Calculations on tetragonal tristrontium aluminate in I4/mmm with DFT-r2SCAN yield a calculated Eg^dir of 2.78 eV. Experimentally, Sr3Al2O6 (Pa-3) has a band gap of 6.3 eV.
With r²SCAN with HSE06 band edges, we obtain for an aluminum-on-magnesium substitution in monoclinic ordered Mg0.125Zn0.875O in Cm a charge-state transition level (+/0) referenced to the VBM of 2.77 eV and a charge-state transition level (+/0) under the CBM of 0.04 eV.
Calculations on Si on C's site next to interstitial C in C in Fd-3m with DFT-HSE06 yield a complex binding energy ((Si(C)–C(i))^{+} formed from Si(C)^{0} + C(i)^{+}, > 0 is attractive) of 1.04 eV, a complex binding energy ((Si(C)–C(i))^{0} formed from Si(C)^{0} + C(i)^{0}, > 0 is attractive) of 1.19 eV and a complex binding energy ((Si(C)–C(i))^{2-} formed from Si(C)^{0} + C(i)^{2-}, > 0 is attractive) of 3.01 eV.
With r²SCAN with HSE06 band edges, we obtain for a magnesium-on-indium substitution in monoclinic ordered In0.75Al0.25N in Cm (lattice site 2a (0 0 0), host decomposition products as atomic reservoirs) (remark: further charges may be stable) a formation energy E_f of the defect with charge 0 for a Fermi level at the top of the valence band of 1.65 eV and a formation energy E_f of the defect with charge -1 for a Fermi level at the top of the valence band of 1.81 eV.
Calculations on a chlorine-on-oxygen substitution in gamma-dicalcium silicate in Pnma (8d site (0.16, 0.56, 0.3)) with DD-RSH-CAM yield a charge-state transition level (+/−) referenced to the VBM of 6.58 eV and a charge-state transition level (+/−) under the CBM of 1.59 eV.
With r²SCAN with HSE06 band edges, we obtain for a copper-on-gallium antisite defect in tetragonal CuGa2AsS2 in I-4m2 (growth conditions giving the lowest defect formation energy) (remark: further charges may be stable) a formation energy E_f of the defect with charge -2 for a Fermi level at the top of the valence band of 2.14 eV.
Calculations on a vacant yttrium site in monoclinic YScSe3 in C2/m (growth conditions giving the lowest defect formation energy) with r²SCAN+rVV10 with HSE06 band edges (remark: further charges may be stable) yield a formation energy E_f of the defect with charge +1 for a Fermi level at the top of the valence band of 1.97 eV, a formation energy E_f of the defect with charge -1 for a Fermi level at the top of the valence band of 2.68 eV and a formation energy E_f of the defect with charge -3 for a Fermi level at the top of the valence band of 4.20 eV.
Calculations on a gallium-on-silicon substitution complexed with an aluminum-on-silicon substitution in α-quartz silica with DFT-r2SCAN yield a complex binding energy ((Al(Si)–Ga(Si))^{0} formed from Al(Si)^{0} + Ga(Si)^{0}, > 0 is attractive) of 0.20 eV, a complex binding energy ((Al(Si)–Ga(Si))^{-} formed from Al(Si)^{-} + Ga(Si)^{0}, > 0 is attractive) of 0.47 eV and a complex binding energy ((Al(Si)–Ga(Si))^{2-} formed from Al(Si)^{-} + Ga(Si)^{-}, > 0 is attractive) of -1.27 eV.